Computed values

orthorhombic Ra2SiO4 (No. 62) by DFT (r2SCAN) => mass density 7.52 g/cc, energy above the convex hull of competing phases -86 meV/atom, cohesive energy Ec 5.87 eV atom⁻¹
monoclinic BiCd2SbI4 (No. 10), temperature: 600, bands: hse06, carriers: electrons, doping: 19 by strained cells' levels (r²SCAN, without spin-orbit coupling) => conduction-band deformation potential 1.4 eV
orthorhombic intermetallic MgAuGa (No. 62) by DFT (r2SCAN) => mass density 8.94 g/cc, energy above the convex hull of competing phases -30 meV/atom, cohesive energy Ec 3.10 eV atom⁻¹, total DOS at the Fermi energy 0.30 per eV per atom
tetragonal cesium zinc antimonide (CsZnSb) (No. 139) by r²SCAN+rVV10 => net spin moment 0.0 μB/atom